crystal & symmetry & theory & remark & ΔEf [eV/atom] \\
\hline
NNbTa & P-3m1 & mBEEF & doubtful: it includes the strain energy of another functional's geometry & -0.79 \\